Within r²SCAN+rVV10, a freestanding Hf0.5Zr0.5O2 membrane with (-101) faces and 8 cation layers, derived from the monoclinic P21/c polymorph (hafnium and zirconium occupying alternate planes, 5 H2O added to each face of the 35 Å² cell) (remark: not checked against measurements) is found to have an effective co-ordination number of cation layer 1, counting inwards from each face and averaging the two of 6.7, an effective co-ordination number of cation layer 2, counting inwards from each face and averaging the two of 6.8, an effective co-ordination number of cation layer 3, counting inwards from each face and averaging the two of 6.7 and an effective co-ordination number of cation layer 4, counting inwards from each face and averaging the two of 6.8.

a freestanding HfO2 membrane with (010) faces and 2 cation layers, derived from the monoclinic P21/c polymorph (clean surface) was studied in r²SCAN+rVV10 (remark: not checked against measurements; it may have no barrier to the lower form; only metastable), where its effective co-ordination number of cation layer 1, counting inwards from each face and averaging the two equals 4.9.

Within r²SCAN+rVV10, an unsupported (101) nanosheet comprising 8 cationic layers of orthorhombic Pca21-ZrO2 (polar axis: c, adsorbed NH3: 1 per face, cell area: 37 Å²) (remark: not checked against measurements; it may have no barrier to the lower form; only metastable) is found to have an ECN of cation layer 1 from the P+ surface of 5.8, an ECN of cation layer 2 from the P+ surface of 5.7, an ECN of cation layer 3 from the P+ surface of 6.5, an ECN of cation layer 4 from the P+ surface of 6.1, an ECN of cation layer 5 from the P+ surface of 6.3 and an ECN of cation layer 6 from the P+ surface of 6.4.